WC gives manganese (space group Im-3m, No. 229) (remark: not the ground state) an average DOS within approximately ±0.2 eV of the Fermi level of 2.076 states/eV per atom, a mean Fermi velocity ⟨vF⟩ of 2.683 10⁵ m/s, a near-EF spin polarization of 45.68 % and a maximum local spin moment of 0.740 μB. In experiments on Mn (γ), the ordered moment is 2.4 μB (for Mn, antiferromagnetic).

LDA predicts that Cu3Au-type PtCu3 has an average DOS within approximately ±0.2 eV of the Fermi level of 0.413 states/eV per atom.

GGA-PBEsol predicts that Ge1 Si1 V1 Zr1 (space group Pmm2, No. 25) (7.5 GPa) has an average DOS within approximately ±0.2 eV of the Fermi level of 0.528 states/eV per atom.

r²SCAN gives Li1 Ni1 O1 S1 (space group R3m, No. 160) (8 GPa) an average DOS within approximately ±0.2 eV of the Fermi level of 0.532 states/eV per atom and a mean Fermi velocity ⟨vF⟩ of 2.850 10⁵ m/s.